According to r2SCAN+rVV10, P21/c ZrO2 co-doped with 6.25% Gd and 3.12% Ge on the cation sublattice, charge-compensated by vacancies on 1.56% of O sites (stress-free, one quasi-random Zr29Gd2GeO63 cell) has a tr(ε^S)/3 (static, relative) of 19.5, a smallest principal component of the clamped static dielectric tensor of 16.3, a second-largest principal static permittivity at constant strain of 20.4 and a largest eigenvalue of the static dielectric tensor at fixed strain of 22.0.
At the ωB97M-V without VV10//ωB97X-D3(BJ) level, gaseous GeH2I (name: iodogermyl radical) (remark: not checked against measurements) shows an isotropic static electronic polarizability of 10.6 Å^3.
At the transition-state theory on rev-vdW-DF2//r2SCAN+rVV10 (no better than guessing on published processes) level, the initial uptake of (1-ethyl-1,4-cyclohexadiene)(ethylbenzene)ruthenium with no inhibitor on Cu2O(100) (native Cu oxide model, 5.6 bridging OH/nm²) vs. a-SiO2 (4.1 OH/nm²) (precursor at 10 Pa) (remark: this method missed its lab check on sticking probabilities; first steps on ideal surfaces, not a film's selectivity; one patch of a glass that a learned potential made; the limits are for a further step that takes 1 s or no time; the reference surface relaxed to a lower form; the slab has a lower form; this approach missed its lab check on selectivity; uptake on SiO2 is rough; uptake on oxidised Cu may be too low) shows a lower bound on log₁₀(r_Cu,ox/r_SiO2) for oxidized Cu at 150 °C of -19.3, a lower bound on log₁₀(r_Cu,ox/r_SiO2) for oxidized Cu at 250 °C of -18.4, a lower bound on log₁₀(r_Cu,ox/r_SiO2) for oxidized Cu at 350 °C of -17.6, an upper bound on log10(r_ox-Cu/r_SiO2) at 150 °C of -7.7, an upper bound on log10(r_ox-Cu/r_SiO2) at 250 °C of -3.6 and an upper bound on log10(r_ox-Cu/r_SiO2) at 350 °C of -2.5.
At the PBE0-D3(BJ) on r2SCAN+rVV10 geometries level, the reaction Si-O + CH3OH → Si-OCH3 + H-O of one molecule with one Si-O bond in SiO2 in non-crystalline form (at one 1.63 Å bond picked for a low transition state, with the attacked Si bonded to 4 O, and the leaving O to 2 Si at an angle of 125° to the bond) (remark: a learned potential made the glass) shows a computed zone-centre energy gap of the cell prior to the molecule's arrival of 8.24 eV, a computed E_g(Γ) of the cell in the reactant complex of 8.04 eV, a computed zone-centre energy gap of the cell at the reaction's saddle point of 8.02 eV and a computed supercell band gap at Γ in the product state of 8.07 eV.
According to HISS + one-dimensional multiphonon theory with HSE06 coupling, an oxygen vacancy in polar orthorhombic hafnia in Pca2_1, no. 29 (on the O site with 4 Hf neighbours at a mean 2.18 Å, net spin 0 μB at charge 0 and 1 μB at charge -1) (remark: from an extrapolated curve; such values missed their lab check badly, and real capture can be far faster) has a direct multiphonon electron capture cross-section at room temperature, charge state 0 of 9.8e-15 cm².
At the ωB97M-V/C-PCM//B3LYP-D4 level, neutral Si–Ge bond hydrolysis in SiH(SiH3)2–GeH3 (SiGe cluster model) in water (3 further explicit waters, in pure water, direct path with no adduct) (remark: this method missed its lab check) shows a Gibbs free energy of the reactant complex relative to the separated reactants at 25 °C of 33.7 kJ/mol, a free energy ΔG at 25 °C of the first activated complex, in which Si-O forms as Si-Ge breaks, taking the separated reactants as zero of 138.2 kJ/mol, a Gibbs energy of the first intermediate relative to the separated reactants (with the bond broken and a new group on the center, 25 °C) of 142.4 kJ/mol, a G_rel of intermediate 2 after bond scission and attachment of a new group to the center (25 °C, reference: separated reactants) of 124.2 kJ/mol, a Gibbs free energy of TS3 (2 H transfers) relative to the separated reactants at 25 °C of 123.8 kJ/mol and a relative free energy of the product complex (PC) at 25 °C, with the sum of the isolated reactants set to zero of -13.5 kJ/mol.
According to ωB97X-D3(BJ), gaseous Nb(O)H2⁺ (triplet, rearranged, cation of: dihydridooxoniobium) (remark: a ground state's spin is unsure) has a ZPE correction of 0.468 eV.
At the TASK level, near-interface V_N in a SiO2/Si3N4 stack (3.1 Å into the amorphous Si3N4 from interface 1, at a site bonded to 3 Si) (remark: one site in one model; shallow levels aren't counted) shows a stable charge state q at E_F = E_V (amorphous Si3N4) of 1 e and a stable charge state at the CBM of amorphous Si3N4 of -4 e.
According to transition-state theory on optB88-vdW//r2SCAN+rVV10, the reaction Hf(NMe2)4 → C8H23HfN4* + H* (by C-H scission; Hf(NMe2)4 = tetrakis(dimethylamido)hafnium) at a full inhibitor layer of ethanol (bound by EtOH → C2H5O* + ½ H2; 5.7 per nm²) on Ru(0001) (clean surface) (1.57 nm² cell, gas at 10 Pa) (remark: not checked against measurements; the inhibitors move aside, over an unknown barrier; with estimated vibrations) has an Arrhenius activation energy referenced to the adsorbed state at 250 °C of 1.59 eV, a common logarithm of the forward reaction rate coefficient (per second, from the adsorbed state) at 250 °C of -6.7, a common logarithm of the rate coefficient for the reverse process (per second) at 250 °C of 8.9 and a log10 of the reactive sticking coefficient at 250 °C of -19.0.
At the PBEsol + Boltzmann transport with a constant relaxation time level, PbAl5Ba5 in P-6m2, no. 187 (r2SCAN structure) (remark: the same calculation in r2SCAN missed its lab check on Hall coefficients for a constant mean free path) shows a 295 K ordinary Hall coeff. (low field, B along a, − for electrons, + for holes) of 11.9 ×10⁻¹⁰ m³/C, a weak-field ordinary Hall constant at 295 K for a c-axis field (positive if hole-like) of -11.5 ×10⁻¹⁰ m³/C and an ordinary Hall coefficient R_0 in the weak-field limit at 295 K, averaged over directions (negative for electron-like carriers) of 4.08 ×10⁻¹⁰ m³/C.
According to ωB97X-D3(BJ), gaseous GeFCl2⁺ (singlet, cation of: dichlorofluorogermyl radical) has a mode 1 harmonic frequency (6 modes sorted low to high) of 143 cm-1, a mode 2 harmonic frequency (6 modes sorted low to high) of 176 cm-1, a mode 3 harmonic frequency (6 modes sorted low to high) of 205 cm-1, a mode 4 harmonic frequency (6 modes sorted low to high) of 481 cm-1, a mode 5 harmonic frequency (6 modes sorted low to high) of 588 cm-1 and a mode 6 harmonic frequency (6 modes sorted low to high) of 835 cm-1.
According to HSE06 on r2SCAN geometries, an O atom (bonded to 2 In and 2 Zn; to 3 In and 2 Zn without the defect; 2.65 Å from the defect) at an O vacancy (charge 0; the missing O was bonded to 3 In; nearest metals In at 2.0 Å, Zn at 2.2 Å, In at 2.4 Å, In at 2.5 Å and In at 2.9 Å) in amorphous In-Ga-Zn oxide (In:Ga:Zn = 5:1:3) (remark: such values missed their lab check; a learned potential made the glass; the structure isn't a minimum in HSE06; it may ionize in a larger cell; the sign means little, as η is near 1) has a ¹⁷O C_Q of 1.58 MHz.
At the rev-vdW-DF2 on r2SCAN+rVV10 geometries level, one Mo atom on free-standing monolayer 1H-MoSe2 with two Se vacancies, one in each face and as close as they can be (remark: the same calculation in r2SCAN+rVV10 missed its lab check) shows a depth of the deepest binding site below the free-atom energy (positive if bound) of 4.64 eV, an energy of the transition state for crossing the sheet, with the free atom as zero of -3.00 eV, an energy at the most stable site relative to an adatom on the pristine sheet of -3.52 eV and a ΔE_TS for passing through the sheet (ref. adatom on pristine sheet) of -1.88 eV.
At the scalar-relativistic r2SCAN level, a free pair of neutral scandium and selenium atoms (lowest electronic state found, relative to the separate atoms) (remark: not checked against measurements) shows an interatomic potential at 1.2 Å of 48.56 eV, an interatomic potential at 1.3 Å of 31.53 eV, an interatomic potential at 1.4 Å of 20.36 eV, an interatomic potential at 1.5 Å of 11.90 eV, an interatomic potential at 1.6 Å of 5.991 eV and an interatomic potential at 1.8 Å of -0.859 eV.
At the r2SCAN level, Si-terminated fluorite NiSi2(111) under a thin melt-quenched TiN layer (layer of 44 atoms per nm², mean of 2 samples, cut with its top layer 0.78 Å above the next (Ni) layer, 151 Å² surface cell) (remark: not checked against measurements; a learned potential made the layer; so thin a layer can crystallize, which makes the result depend on the cell) shows a k∥-conserving fraction of electron reflection of 0.54 and an interband share of electron reflection of 0.38.
At the r2SCAN level, fcc Rh(111) with 4.0 × 10¹⁴ O atoms/cm², randomly deposited and annealed (mean of 2 samples, 100 Å² surface cell) shows an average interfacial Rh-O bond length (added atoms to substrate) of 1.98 Å.
According to ωB97M-V//ωB97X-D3(BJ), CF3⁺ formation from gas-phase CHF3 (e⁻ + CHF3 → CF3⁺ + H + 2e⁻) has a thermochemical onset at 0 K of 13.44 eV.
At the LDA on r2SCAN+rVV10 geometries level, the (11-20) 180° domain wall in wurtzite Ga0.625Sc0.375N (the armchair inversion boundary, one random arrangement of 240 sites) (remark: not checked against measurements) shows a domain wall energy per unit area of 238 mJ/m² and a mean barrier for sideways motion of the flat domain wall by one step of 153 mJ/m².
According to ωB97M-V//ωB97X-D3(BJ), the gas-phase dissociation Rh(CO)(PMe3)⁺ → Rh(PMe3) + CO⁺ (remark: not checked against measurements) has a D(0 K) of 9.68 eV.
According to LDA on r2SCAN+rVV10 geometries, a P4mm PbTiO3(001) ferroelectric capacitor with SrO-terminated SrRuO3(001) top and bottom electrodes in short circuit (17 cation planes thick, ending in TiO2, at -1% biaxial strain, cubic perovskite SrRuO3 strained to fit the film, abrupt single-domain model) (remark: the same calculation in r2SCAN+rVV10 missed its lab check; sensitive to spin; carriers spilled into the film in r2SCAN+rVV10, so barriers and fields reflect a pinned band edge, not the interface; includes any change in the interface's bonding) has a Δφ_Bn on switching P from pointing toward the electrode to pointing away from it of 1.44 eV.
At the r2SCAN level, a substitutional silicon impurity at the nitrogen site in c-boron nitride (charge -1) shows a shortest Si–B distance around Si (×4) of 1.79 Å and a Si–B stretching force constant for the 4 nearest B neighbors of 27.1 eV/Å².
According to LAK on r2SCAN geometries, an O atom (bonded to 2 In and 1 Ga; 3.64 Å from the defect) at an O vacancy holding two H (charge +2; as one H on metal and a hydroxyl; the missing O was bonded to 1 Ga and 2 Zn; nearest metals Ga at 1.8 Å, Zn at 2.5 Å, Zn at 2.8 Å, In at 3.1 Å and Ga at 3.7 Å) in low-density a-InGaZnO4 (ρ = 4.75 g/cm³) (remark: such values missed their lab check; a learned potential made the glass; the sign means little, as η is near 1) has a ¹⁷O C_Q of -3.34 MHz.
At the optB88-vdW//rev-vdW-DF2 level, the surface reaction CH3CCCCH3(ads) + O(ads) → CH3CCCCH2(ads) + OH(ads) on Mo(110) (remark: the same calculation in rev-vdW-DF2 missed its lab check) shows a reaction barrier referenced to the separately adsorbed reactants of 1.54 eV.
At the scalar-relativistic MP2 level, a free pair of neutral helium and copper atoms (lowest electronic state found, head-on collision, by centre-of-mass energy) (remark: not checked against measurements) shows a distance of closest approach r_0 at E = 1000 eV of 0.2232 Å and a distance of closest approach r_0 at E = 3000 eV of 0.1239 Å.